formula, case, method, remark, ¹⁷O QCC (C_Q) [MHz]
"a-InGaZnO₄ (low density, 4.75 g/cc)", "O atom (bonded to 2 Ga and 1 Zn; 3.84 Å from the defect) at interstitial H (charge +1; as a hydroxyl; nearest metals Zn at 2.4 Å, Ga at 2.5 Å, Ga at 2.6 Å, In at 2.8 Å and In at 3.0 Å)", HSE06 on r2SCAN geometries, such values missed their lab check; a learned potential made the glass; includes a lasting rearrangement of the glass, 4.82